Calculated properties

LAK on r2SCAN geometries predicts that an H on metal at an O vacancy holding two H (charge +2) in amorphous InGaZnO4 (cooled at 270 K/ps) (remark: such values missed their lab check, which had only other elements; a learned potential made the glass; some sites include a lasting rearrangement of the glass) has a ²H C_Q magnitude (mean of 8 sites) of 0.074 MHz, a lower end of the range of ²H C_Q magnitudes at 8 sites of 0.054 MHz, a highest absolute value of C_Q(²H) across 8 sites of 0.090 MHz and a site-to-site variation in the absolute ²H quadrupole coupling constant C_Q (1σ, 8 sites) of 0.012 MHz.

DFT (r2SCAN) gives a hydroxyl's H at interstitial H (charge +1) in In-Ga-Zn oxide (amorphous, 1:3:2 metal atomic ratio) (remark: such values missed their lab check, which had only other elements; a learned potential made the glass) an arithmetic mean of the ²H C_Q magnitudes at the 3 sites where the O carrying the H is bound to 1 In and 2 Zn of 0.255 MHz.